First-principles data

- MgY$_{2}$Rh$_{3}$ [P$\bar{3}$m1], (10$\bar{1}$0) slab, film 8.1 angstroms in thickness: r²SCAN electronic DOS in a window of about ±0.2 eV centered on the Fermi energy 0.430 states/eV per atom
- Mg$_{3}$Ag$_{2}$Ga$_{4}$Al$_{2}$ [P$\bar{3}$m1]: GGA-PBEsol electronic DOS in a window of about ±0.4 eV centered on the Fermi energy 0.281 states/eV per atom
- Ir$_{3}$In$_{7}$ [Im$\bar{3}$m], neutral vacant Ir site, 40-atom supercell, Ir-rich conditions: OFR2 (remark: doubtful: it includes the strain energy of another functional's geometry) energy of formation 0.69 eV
- Cd$_{2}$Zn$_{3}$SSe$_{4}$ [C2]: GGA-PBEsol (remark: without LO-TO splitting) highest phonon wavenumber at q = 0 (without LO–TO splitting) 302 cm⁻¹